DFT results

compound, space group, case, theory, remark, result
SbS₂, "C2/m, #12", -0.5% biaxial strain in the (001) plane, optB86b-vdW, -, E_strain 0.363 meV atom⁻¹; mean in-plane stress (negative in compression) -0.464 GPa
double perovskite ScNaCs₂Br₆, "Fm3̄m, #225", -, GLLB-SC, -, calculated lowest direct band-gap energy E_dir 5.622 eV
Al₃PAsSb, "Cm, #8", -, GGA-PBEsol, doubtful, one-third of the trace of the high-frequency dielectric tensor 10.19; directionally averaged lattice thermal conductivity κ_L at 300 K 28.37 W/m·K; directionally averaged lattice thermal conductivity at 300 K without isotope scattering 28.77 W/m·K; orientationally averaged refractive index in the long-wavelength limit 3.192
ZnAu₇, "Fm3̄m, #225", -, MS2, -, mean atomic volume 16.6 A^3/atom
HfCuSi2, P4/nmm, -1.2% biaxial strain in the (001) plane, r²SCAN+SOC, -, mean atomic volume 14.9 A^3/atom
Mg2SnSiAs4, I-4, -, SevenNet-l3i5 (machine-learned potential), -, mean atomic volume 26.4 A^3/atom
PdAu2Zn2, R-3m, -1.5% biaxial strain in the (0001) plane, HLE17, -, electronic DOS in a window of about ±0.2 eV centered on the Fermi energy 0.234 states/eV per atom
GaMnV, "I4mm, #107", +1.5% uniaxial strain along [001], r²SCAN, without LO-TO splitting, top zone-centre optical mode 356 1/cm
TiSi₅Mo₂Ru₄, "I4/mmm, #139", -, LDA, -, electronic DOS in a window of about ±0.4 eV centered on the Fermi energy 0.499 states/eV per atom
Au₄Ta, "I4/mmm, #139", -, r²SCAN, -, mean atomic volume 17.5 A^3/atom
beta-MoB, Cmcm, -0.8% biaxial strain in the (001) plane, r²SCAN, -, maximum distance from B to its first-shell neighbors 1.851 angstrom; ε_zz (z normal to the (001) plane) 0.580 %
TiZrGe, "P4/nmm, #129", -, r²SCAN, -, ΔE_f -0.82 eV/atom
Ni₂MnO₆, "P3̄1m, #162", -, PBEsol+DMFT, -, calculated band gap 0.93 eV
Pt₂HfCa, "P4/mmm, #123", -, r²SCAN, -, resistivity ρ at 300 K 14.3 uOhm cm
Ga₂AlGe, "P4/mmm, #123", -, HSE, doubtful, mean Fermi speed 11.57 10⁵ m/s
Ti3MnFe2, P4/mmm, at 2 GPa, r²SCAN, -, electronic DOS in a window of about ±0.2 eV centered on the Fermi energy 0.403 states/eV per atom; spin polarisation in the vicinity of the Fermi level -54.33 %; max. atomic spin moment m_s 1.327 μ_B